| compound | space group | system | functional | remark | result |
|---|---|---|---|---|---|
| ferroelectric orthorhombic HfO2 | - | H_i, N↑ − N↓ equivalent to 1 μB at q = 0 and 0 μB at q = -1, higher-lying local minimum at q = 0 | HISS | one charge is never the lowest (negative U) | ΔQ (0/-1) 4.52 amu^½ Å; largest atomic displacement between the 0 and -1 charge states 0.45 Å |
| β-Si3N4 | - | Rh_Si, N↑ − N↓ equivalent to 1 μB at q = -2 and 0 μB at q = -3, higher-lying local minimum at q = -2 | HISS | one charge is never the lowest (negative U); the spin is unsure | ΔQ (-2/-3) 8.20 amu^½ Å; largest atomic displacement between the -2 and -3 charge states 1.10 Å |
| 4H-SiC | P63mc | Ni_Si, at the h site of Si, total magnetic moment 2 μ_B for q = 0 and 3 μ_B for q = -1 | DD-r²SCAN | - | ΔQ (0/-1) 0.64 amu^½ Å; largest atomic displacement between the 0 and -1 charge states 0.04 Å |
| wurtzite GaN | P63mc | Ni_i, total spin moment of 1 μB in the +1 charge state and 0 μB in the 0 charge state | r²SCAN | - | ΔQ (+1/0) 3.33 amu^½ Å; largest atomic displacement between the +1 and 0 charge states 0.31 Å |
| Si-I | - | Hf_i, total spin moment of 2 μB in the +2 charge state and 3 μB in the +1 charge state | HISS | the spin is unsure | ΔQ (+2/+1) 0.97 amu^½ Å; largest atomic displacement between the +2 and +1 charge states 0.06 Å |
| alpha-quartz SiO2 | - | P_Si, N↑ − N↓ equivalent to 1 μB at q = 0 and 0 μB at q = -1, higher-lying local minimum at q = -1 | HSE06 | one charge is never the lowest (negative U) | ΔQ (0/-1) 2.58 amu^½ Å; largest atomic displacement between the 0 and -1 charge states 0.25 Å |